1. P4mm PbTiO3(100) on F-43m TbNiSb(100): r2SCAN+rVV10 ideal work of separation (W_sep) 1.61 J m⁻², minimum distance across the interface d_min 1.83 Å, dipole potential step across the interface -0.20 eV
2. orthorhombic TiSi(110)/hexagonal MgMoN2(0001) interface: r2SCAN+rVV10 minimum distance across the interface d_min 2.44 Å, dipole potential step across the interface 0.68 eV
3. tetragonal Nb3Si2(100)/tetragonal Fe2B(101) interface: r2SCAN+rVV10 ideal work of separation (W_sep) 3.94 J m⁻², minimum distance across the interface d_min 2.04 Å, work function difference (film minus the substrate) -0.71 eV
4. Pb/3C-SiC(110): r2SCAN meta-GGA interfacial energy 2.28 J m⁻²
5. NbN on 3C-SiC(001): r2SCAN with HSE06 band edges (remark: this method failed its lab check) Schottky barrier height for electrons -0.13 eV, Schottky barrier height for holes 2.35 eV
6. a-ZrO2–largely disordered LuRe interface, with 7 O/nm² at the interface: r2SCAN meta-GGA (remark: a learned potential made the glass; this method failed its lab check) effective work function 3.416 eV
7. Mo(110) on Li3PO4(110) (lithiophosphate structure): r2SCAN+rVV10 with HSE06 band edges Schottky barrier height for electrons 4.16 eV
8. tetragonal BaZrN2(001)/orthorhombic YF3(010) heterointerface: r2SCAN+rVV10 with HSE06 band edges valence-band offset (film minus the substrate) 7.34 eV, conduction-band offset (film minus the substrate) -0.99 eV
9. Ru(0001)/Al2SiO5(001) (andalusite structure): r2SCAN+rVV10 with HSE06 band edges Schottky barrier height for electrons 3.87 eV
10. tetragonal Sr4As2O(001)/cubic AlAs(110) heterointerface: r2SCAN+rVV10 with HSE06 band edges valence-band offset (film minus the substrate) 1.00 eV, conduction-band offset (film minus the substrate) 0.77 eV
11. cubic VTc(100)/monoclinic Bi2Se3O10(11-1): r2SCAN+rVV10 with HSE06 band edges (remark: this method failed a lab check: a barrier's change between two metals on one substrate) Schottky barrier height for holes 3.48 eV
12. P21 HfZrO4(10-2) on P4/mmm TiAl(101): r2SCAN+rVV10 (remark: an idealized interface; this method failed its lab check) inverse interfacial capacitance density in the static limit -0.1 m²/F, interface contribution to EOT (relaxed ions) 0.0 Å
13. Zn(0001)/B2O3(01−11) (trigonal boria structure): r2SCAN+rVV10 with HSE06 band edges Schottky barrier height for electrons 2.87 eV
14. YNi3/Ge(111): r2SCAN with HSE06 band edges (remark: this method failed its lab check) Schottky barrier height for electrons 0.31 eV, Schottky barrier height for holes 0.35 eV
15. Hf on O-terminated diamond(001): r2SCAN meta-GGA interfacial energy -6.00 J m⁻²
16. Cmcm Sr2Ta2O7(010) on C2/m Sb2AsS2(20-1): r2SCAN+rVV10 ideal work of separation (W_sep) 0.51 J m⁻², minimum distance across the interface d_min 2.99 Å, dipole potential step across the interface 0.49 eV
17. Pd3B on H-terminated diamond(110): r2SCAN meta-GGA interfacial energy 0.53 J m⁻²
18. tellurium occupying the silicon site at the interface of GaP grown on (001)-oriented silicon, 1.69×10¹⁴ per cm²: HSE06 hybrid DFT relative energy when substituting for Si in the bulk-like region of Si (main interface site = 0) 0.25 eV, E_rel (substitutional, Si atomic layer 2, main interface site = 0) 0.00 eV, site energy w.r.t. the main interface site (substitutional, 1st Si atomic layer) 0.08 eV
19. orthorhombic La4O4Se3(110)/tetragonal AgInTe2(110) interface: r2SCAN+rVV10 ideal work of separation (W_sep) 0.77 J m⁻², minimum distance across the interface d_min 2.08 Å, dipole potential step across the interface -1.17 eV
20. monolayer HfSe2 on Pd(110): r2SCAN+rVV10 unrelaxed interfacial cleavage energy 1.397 J m⁻², equilibrium interlayer distance deq 2.089 Å, contact work function 4.849 eV, vacuum level change (sheet-covered minus bare surface) 0.207 eV
21. bilayer with GaSe on top of PtSe2: r2SCAN+rVV10 binding energy per unit area 13.18 meV/Å², van der Waals gap 3.532 Å, interlayer dipole step -0.11 eV
22. In0.1875Al0.1875Ga0.625Sb/GaSb, strained to GaSb (001): HSE06 with spin–orbit coupling conduction-band offset (second layer minus the first layer) -0.102 eV, valence-band offset (first layer minus the second layer) -0.015 eV, calculated Eg(first layer) 0.706 eV, calculated Eg(second layer) 0.589 eV
23. amorphous Tm2O3 on 4H-SiC: r2SCAN with hybrid band edges (remark: a learned potential made the glass; this method failed a lab check: barrier for electrons; 4f levels left out) conduction-band offset (insulator minus the semiconductor) -0.057 eV
24. R-3m Bi(01-15) on F-43m TiCoSb(100): r2SCAN+rVV10 (remark: this method failed a lab check: work of separation) ideal work of separation (W_sep) 1.37 J m⁻²